Calculated properties

formula & space group & system & functional & remark & highest zone-center phonon frequency [cm⁻¹] \\
\hline
Ba2SrLa3Ca6 & I4mm & - & PBEsol & without LO-TO splitting & 153 \\
In3AlP2As2 & P3m1 & -3% uniaxial strain along [1-100] & r2SCAN & without LO-TO splitting & 382 \\